DFT results

r²SCAN+rVV10 predicts that wolframite-type ScTaO4 in P2/c has a calculated largest energy gap near the Fermi level of 4.688 eV and a calculated energy gap between occupied and unoccupied states of 4.688 eV.